Compound	Symmetry	System	Method	Resistivity ρ at 300 K [uOhm cm]
Ni₂CuAl	I4/mmm, tetragonal	-	GGA-PBEsol	4.2
ordered Ba₀.₅Sr₀.₅PtAs	P3̄m1, trigonal	-	r²SCAN	67.0
ZrTiCu	P4/nmm, tetragonal	-	GGA-PBEsol	33.7
Ti₂Al₃	C2/m, monoclinic	-	GGA-PBEsol	63.8
WRuCu₂	Amm2, orthorhombic	-	GGA-PBEsol	44.2
WTi₄C₅	I4/m, tetragonal	-	r²SCAN	26.6
ScYPt₂	P4/mmm, tetragonal	-	GGA-PBEsol	16.3
LaB₂C₂	I4/mcm, tetragonal	fixed YB₂C₂ cell	r²SCAN	10.7